NbPdGe in No. 189, neutral niobium vacancy, simulation box of 27 atoms
functional: MS-PBEl
density of states within about 0.4 eV of the Fermi level: 0.609 states/eV per atom

Y5Sc3As8 in No. 166, neutral yttrium vacancy (site 2 of 3), simulation box of 32 atoms
functional: MS1
computed gap between filled and empty levels: 0.000 eV

4H-SiC in No. 186, boron substituting for carbon (site 2 of 2), site fraction 1/16
functional: GGA-PBEsol
remark: doubtful
substitution energy: 2.06 eV

Sc5Co2 in No. 15
functional: r²SCAN
lattice constant a: 14.69 Å
lattice constant b: 5.906 Å
lattice constant c: 6.378 Å
density: 4.139 g/cm³
mean distance to the nearest neighbour: 2.489 Å
β of the conventional cell: 96.27 °

Hf2Ta3 in C2/m, (001) surface, 5.8 Å film
functional: PET-OMat-S (machine-learned potential)
surface energy: 2.04 J/m²

Sc2Te3(0001) surface in No. 167, 9.9 Å thin film
functional: SCAN+rVV10
remark: doubtful: it includes the strain energy of another functional's geometry
surface energy: 0.14 J/m²

ZrGe2O6 in No. 162
functional: r²SCAN
hole mass (harmonic mean over directions): 1.918 m_e

Sc3Au2Al2Zn2 in Cm
functional: MACE-MPA-0 (machine-learned potential)
shear modulus (Hill average): 43.77 GPa
Young's modulus (Hill average): 111.7 GPa
highest zone-centre vibration of the computed cell: 294.8 cm⁻¹
Poisson's ratio (Hill average): 0.276
longitudinal speed of sound in a polycrystal: 4.441 km/s
transverse speed of sound in a polycrystal: 2.469 km/s

PdNi3Se6 in No. 146, neutral palladium self-interstitial, simulation box of 30 atoms
functional: HSEsol
density of states within about 0.4 eV of the Fermi level: 0.445 states/eV per atom

Ba4NiO6 in No. 167, neutral lithium interstitial, simulation box of 44 atoms
functional: PBEsol+DMFT
largest lasting moment of a d shell in the paramagnet: 1.011 μB
largest instantaneous moment of a d shell: 1.362 μB

RbK2H2F in No. 139, neutral hydrogen vacancy, 30-atom supercell, referenced to the pure elements
functional: LDA
remark: doubtful: it includes the strain energy of another functional's geometry
formation energy: 1.44 eV

TaSn2SSe5 in No. 156, gallium substituting for tin (next to 6 Se), site fraction 1/8
functional: optB88-vdW
remark: doubtful: it includes the strain energy of another functional's geometry
substitution energy: -0.13 eV